{"compound": "am-InGaZnO4", "system": "In atom (neighbours O at 2.07, 2.12, 2.12 and 2.27 Å; H at 1.80 Å; nearest metal Zn at 2.99 Å; 1.8 Å from the defect) at an O vacancy holding one H (charge 0; as H on metal; the missing O was bonded to 3 In; nearest metals In at 2.0 Å, In at 2.2 Å, In at 2.3 Å, Zn at 3.1 Å and In at 3.1 Å)", "method": "DFT (r2SCAN)", "remark": "not checked against measurements; a learned potential made the glass; the structure isn't a minimum in HSE06; it may ionize in a larger cell; this method's Ga and In couplings were 30 to 70% too small in two measured radicals; the isotropic part lacks core polarization; this form is never the stable one in HSE06", "isotropic hyperfine interaction with the indium-115 nucleus [MHz]": -105, "principal value of A(¹¹⁵In) with the smallest magnitude [MHz]": -95.0, "intermediate-magnitude principal value of the ¹¹⁵In hyperfine tensor [MHz]": -109, "largest-magnitude eigenvalue of the In-115 hyperfine matrix [MHz]": -111}